Simulation summary

With r²SCAN, we obtain for SrGe$_2$F$_{11}$ (space group Ima2) a density ρ of 3.22 g/cm3.
With r2SCAN+U, we obtain for CaFeSiO$_5$ (space group C2/c) (remark: elastically unstable) a density ρ of 3.81 g/cm3.
With r²SCAN, we obtain for Pt$_2$B (space group P6$_3$/mmc) a density ρ of 17.4 g/cm3.
Calculations on Ag(C$_2$H$_6$N$_2$S)(CN) (space group P$\bar{1}$) with r2SCAN+rVV10 yield a density ρ of 2.39 g/cm3.
With r²SCAN, we obtain for LaAl3O6 (space group C2/c) a density ρ of 4.02 g/cm3.
With r2SCAN+U, we obtain for La$_2$CuNiO$_6$ (space group P$\bar{1}$) a density ρ of 7.22 g/cm3.
Calculations on V$_5$W$_4$Cr (space group P4/mmm) with r²SCAN yield a density ρ of 12.3 g/cm3.
Calculations on NiSn$_2$Te$_2$F$_2$ (space group P$\bar{4}$m2) with r²SCAN yield a density ρ of 6.61 g/cm3.
With r²SCAN, we obtain for Co$_3$Ta$_2$S$_8$ (space group Pbam) a density ρ of 5.40 g/cm3.
Calculations on SnNb(PO$_4$)$_3$ (space group R3c) with r²SCAN yield a density ρ of 3.38 g/cm3.
Calculations on CuZn2Ta2O8 (space group C2/c) with r²SCAN yield a density ρ of 7.82 g/cm3.
Calculations on W2MoTe2Se4 (space group P-6m2) with r2SCAN+rVV10 yield a density ρ of 8.34 g/cm3.
Calculations on CaNbF$_6$ (space group C2/m) with r²SCAN yield a density ρ of 2.72 g/cm3.
With r²SCAN, we obtain for SrRh$_2$SnSb (space group P4/nmm) a density ρ of 8.06 g/cm3.
With r²SCAN, we obtain for Li$_3$RhH$_6$ (space group Pnma) a density ρ of 2.55 g/cm3.
With r2SCAN+rVV10, we obtain for C$_{13}$H$_9$ClCu$_2$N$_4$ (space group P$\bar{1}$) a density ρ of 2.08 g/cm3.
With r²SCAN, we obtain for Ca$_3$GeO (space group Pnma) a density ρ of 3.32 g/cm3.
Calculations on MoO$_2$F (space group Cm) with r2SCAN+U yield a density ρ of 4.20 g/cm3.
With r2SCAN+U, we obtain for FeIn2TeO8 (space group Cmmm) a density ρ of 6.34 g/cm3.
With r2SCAN+U, we obtain for ScVF6 (space group Fm-3m) a density ρ of 2.83 g/cm3.
Calculations on VCr$_2$Ga (space group P4$_2$/mmc) with r²SCAN yield a density ρ of 6.91 g/cm3.
With r²SCAN, we obtain for Ca$_{13}$Mg$_2$ (space group P$\bar{1}$) a density ρ of 1.57 g/cm3.
Calculations on ScCrTaO$_6$ (space group P4$_2$nm) with r2SCAN+U yield a density ρ of 6.26 g/cm3.
Calculations on Ca$_3$Ni$_2$Cu$_2$Sb$_4$ (space group P$\bar{3}$m1) with r²SCAN yield a density ρ of 5.64 g/cm3.